Calculated properties

crystal; space group; case; functional; remark; result
[Hg(C₂H₇NO)₂]2+ cation in aqueous media; -; "roughly seesaw, singlet, ligand bound by 2 alcohol OH and 2 amine N, protonated at coordinated alcohol O ×2; ligand, in any protonation state: ethanolamine"; ωB97M-V/SMD//B3LYP-D4 with no outer waters; -; WBI(Hg–N_amine) 0.40
a regular Si-N bond near the interface of nitrided SiO2 on the polar faces of 4H-SiC; -; 1.6 Å into the amorphous SiO2 from interface 1, the Si face, (0001), of 4H-SiC against nitrided SiO2, total charge 0, reaction: Si-N + H2 → Si-H + H-N; HISS; "one path at one site in one model; may include a change elsewhere in the stack; not checked against measurements"; "ETS − EIS 2.34 eV; activation energy of the reverse reaction 1.56 eV; energy change of the reaction (products minus reactants) 0.78 eV"
formation of Mo₅Si₃(s) + 6 SiHCl₃(g) + 30 CO(g) + 6 H₂(g) from 5 Mo(CO)₆(g) + 9 SiH₂Cl₂(g); -; -; RPBE//rev-vdW-DF2; this method missed its lab check, putting depositions too far uphill; "electronic contribution to the reaction energy 19.62 eV; reaction free energy ΔG(T = 200 °C, pi = 1 bar for each gas) -0.38 eV; reaction free energy ΔG(T = 300 °C, pi = 1 bar for each gas) -4.16 eV; reaction free energy ΔG(T = 400 °C, pi = 1 bar for each gas) -7.90 eV"
F-43m CdTe containing 2.3×10²⁰ cm⁻³ of N_Te defects (1.56% of Te sites); -; neutral dopants in a periodic supercell, lattice constants fixed at the undoped r2SCAN+rVV10 values, without SOC; TASK on r²SCAN geometries; not checked against measurements; "distance of the Fermi level below the top of the valence band when as many holes are added to the undoped host's rigid bands 0.081 eV; N(EF) of the undoped host with rigid bands at the same hole concentration 4.3e+21 per eV per cm³"
0.25 ML O(fcc)/Ir(111)-(2×2); -; "C atom (bonded to 2 H and 2 C; one of 5 alike) of intact adsorbed (1,5-cyclooctadiene)(ethylcyclopentadienyl)iridium, surface coverage 0.98 nm⁻²"; RPBE ΔSCF on r²SCAN+rVV10 geometries; "its lab check passed, but had no case like this; the hole is probably overscreened in this small cell; a charge-transfer final state, so the main line may lie higher"; C 1s core-level binding energy (CLBE, Fermi-level reference, aligned to one measured peak) 285.47 eV
amorphous indium gallium zinc oxide with an atomic ratio of In:Ga:Zn = 1:3:2; -; "O atom (bonded to 1 Ga and 3 Zn; 2.56 Å from the defect) at interstitial H (charge -1; as a hydroxyl; nearest metals Zn at 2.4 Å, Zn at 2.4 Å, Zn at 2.4 Å, Ga at 2.6 Å and In at 2.7 Å)"; r²SCAN; "such values missed their lab check; a learned potential made the glass; metals trap two of the electrons, and in HSE06 such forms are almost never as stable as charge +1; includes a lasting rearrangement of the glass"; "¹⁷O quadrupole coupling C_Q (eQV_zz/h) -3.29 MHz; electric field gradient asymmetry parameter 0.18"
amorphous SiO₂ with 4.1 F/nm²; -; "etch step (*O)SiF3 + Cl(g) → *O• + SiClF3(g) (Cl• breaking the last Si-O back bond, from the Si side; once the site has reacted with 1 HF), one Si at the site coordinated before the step to F at 1.56, 1.56 and 1.57 Å and O at 1.60 Å, 1.45 nm² simulation cell"; rev-vdW-DF2//r²SCAN+rVV10; "not checked against measurements; one patch of a glass that a learned potential made; one site of one small amorphous model; the surface is metastable, as it has a lower form; without the halogen atom's spin-orbit coupling"; "reactant adsorption energy before reaction (negative means binding) -0.23 eV; ΔE (separated reactants → separated products) 1.14 eV; reaction energy from the separated reactants to the adsorbed products, before desorption 0.70 eV"
amorphous In-Ga oxide (In:Ga = 1:2); -; "O atom (bonded to 1 In and 2 Ga; 3.18 Å from the defect) at interstitial H (charge -1; as H on metal; nearest metals In at 1.8 Å, Ga at 1.9 Å, Ga at 2.6 Å, In at 2.7 Å and Ga at 3.2 Å)"; HSE06 on r²SCAN geometries; "such values missed their lab check; a learned potential made the glass; usually not the lowest form at this charge"; ¹⁷O quadrupole coupling C_Q (eQV_zz/h) 5.03 MHz
monoclinic ZrO₂; P2₁/c; substitutional Cr on the Zr site (CrZr), charge -2, spin 2, about C1 symmetry, nucleus: O with 3 Zr at 2.06 to 2.15 Å, 3.32 Å from the atom with the most spin; HSE06; -; "¹⁷O isotropic hyperfine coupling constant -1.10 MHz; ¹⁷O dipolar hyperfine coupling T (A∥ = a_iso + 2T) -0.51 MHz; eQV_zz/h at the ¹⁷O nucleus -0.65 MHz; asymmetry parameter η 0.67; Voronoi spin population of the atom 0.013 electrons; integrated s spin density inside the atomic PAW sphere 0.001 electrons"
anatase TiO₂(001) surface hydroxylated with 4.7 singly coordinated (terminal) OH per nm²; -; reaction O-H* + Sn(NMe2)4 → O-Sn(NMe2)3* + HNMe2 (first ligand exchange), surface supercell of 1.28 nm²; rev-vdW-DF2//r²SCAN+rVV10; "not checked against measurements; other bonds change too"; "energy of the separated products relative to the separated reactants -1.57 eV; reaction energy from separated reactants to adsorbed products, before desorption -1.91 eV; desorption energy of the gaseous product 0.34 eV"
rearranged form of amorphous Si3N4 with NH2 and NH, then modified (added HCl: 3.4 per nm²); -; recoil ejection of Cl from the surface, kick along the outward normal to the Cl atom, which has no covalent bonds to the surface and lies 1.36 Å below the highest atom, 1.16 nm² cell at 0 K; PBEsol on r²SCAN geometries; "not checked against measurements; it's an ion on the surface but leaves neutral, so this includes moving an electron; a learned potential made the glass"; vertical dissociation energy for removing a neutral chlorine atom at fixed geometry 5.34 eV
a single Co adatom on graphene under 3% of biaxial tension; -; -; transition-state theory on PBEsol with r²SCAN+rVV10's prefactor; the same calculation in r2SCAN+rVV10 missed its lab check on barriers; "adatom hop rate per path along the easy diffusion direction at 25 °C 4.3 s⁻¹; adatom hop rate per path along the easy diffusion direction at 100 °C 1400 s⁻¹; adatom hop rate per path along the easy diffusion direction at 250 °C 990000 s⁻¹; adatom hop rate per path along the easy diffusion direction at 400 °C 3.8e+07 s⁻¹"
adsorbate-free RuAl(110); -; ordered monolayer of the phosphonic acid C11H25O3P (R-PO(OH)2 → RPO3H* + ½ H2, R = undecyl); optB88-vdW on rev-vdW-DF2 geometries; "not checked against measurements; r2SCAN+rVV10's magnetism here may be an artefact; a small difference, which magnifies errors"; energy change per molecule added on taking the packing density from 3.19 to 3.99 per nm² (negative if energy is released) -3.2 eV
hydroxylated monoclinic HfO2(001), with 7.6 bridging OH per nm²; -; "reaction O-H* + O-ZnEt* → (O)2Zn* + C2H6 (later ligand exchange; following O-H* + ZnEt2 → O-ZnEt* + C2H6; the grafted Zn is bonded to two O and one OH of the surface), 1.06 nm² cell"; RPBE//r²SCAN+rVV10; r2SCAN+rVV10 missed its lab check on barriers; activation energy 1.76 eV
HfZrO4; P21; interstitial Ar, an ordered alloy; r²SCAN; the guest may have taken a host atom's site; Bader charge on Ar for defect charge state q = +2 -0.03 e
Hf₀.₅Zr₀.₅O₂:(Ba,W) in the polar Pca2₁ phase, on 3.12% and 3.12% of cation sites respectively; -; stress-free, single Hf₁₅Zr₁₅BaWO₆₄ special quasirandom structure, collective polarization reversal through the nonpolar tetragonal intermediate; r²SCAN+rVV10; the tetragonal structure is no minimum here, so the path may pass by others; "volume per cation at the transition state 34.33 Å3; calculated band gap Eg (at the transition state) 3.15 eV"
thermal ALD of Rh on Rh(111) from [RhCl(PF3)2]2, then B2H6; -; doses: 10 Pa for 2 s then 100 Pa for 10 s, with 5 s purges; a mean-field microkinetic model on rev-vdW-DF2 (worse than guessing on published processes); "this model missed its lab check; saturation is unsure, as dense layers rebuild the surface; rests on which adsorbates are assumed to crowd each other; the film may be impure; near this end, growth counts as unlimited only by its amount, and may be saturated"; top of the ALD temperature window over a 50 to 400 °C sweep 150 °C
In replacing Al near the interface of an amorphous Al₂O₃ layer on amorphous InGa₃Zn₂O₈; -; 4.8 Å from interface 2 in a-Al₂O₃, coordinated by 5 O; HSE06; "one site in one model; shallow levels aren't counted"; stable defect charge from VBM to CBM of amorphous InGa₃Zn₂O₈ 0.00 e
4H-SiC; P6₃mc; F–Si defect pair (FC–SiC), 4H polytype, charge 0, spin 1/2, on the quasi-cubic site of C and the quasi-cubic site of C, about C1 symmetry, nucleus: F with 1 Si at 1.62 Å, part of the defect, 2.19 Å from the atom with the most spin; HSE06; -; "Voronoi spin population of the atom 0.063 electrons; integrated s spin density inside the atomic PAW sphere 0.005 electrons; p-orbital spin population in the atom's PAW sphere 0.019 electrons"
surface step Ti(CH₃)Cl₃* + SiCl₃* → Ti(CH₃)Cl₂* + SiCl₄* on the Si/Ti-terminated (0001) face of Ti₅Si₃; -; -; rev-vdW-DF2; "this method puts whole depositions too far uphill; the program warned about an electronic state"; ΔEr (each adsorbed species calculated separately) 0.55 eV
single Pt adatom on suspended single-layer 1H-MoS₂ containing one S vacancy in its upper face, at 4% biaxial tension; -; adsorbed from above; r²SCAN+rVV10; -; "atoms-in-molecules (AIM) charge on Pt -0.43 e; μ_Pt (Hirshfeld) 0.00 μB; total magnetic moment 0.0 μB; nearest-neighbour Pt–Mo distance 2.62 angstrom"
α-Al₂O₃; R-3c; Y–vacancy defect pair (YAl–VO), charge -1, spin 1/2, about C1 symmetry, nucleus: O with 4 Al at 1.84 to 2.07 Å, 3.19 Å from the atom with the most spin; HSE06; -; p-orbital spin population in the atom's PAW sphere 0.027 electrons
CHCHCHCHCH on Co/Si-terminated CoSi₂(110); -; -; RPBE//rev-vdW-DF2; the same calculation in rev-vdW-DF2 missed its lab check; formation energy referenced to gas-phase CH₄ and H₂ 6.53 eV
aqueous H₂O₂/NH₃ oxidation of the corner SiH-Si bond on an H-terminated Si10 cage representing Si(111); -; 3 extra explicit water molecules, etchant 1 M with components pre-complexed, non-lowest alternative, multi-step oxidation; ωB97M-V/C-PCM//B3LYP-D4; this method missed its lab check; activation free energy at 25 °C (largest rise from the reactants or any earlier minimum) 96.1 kJ mol⁻¹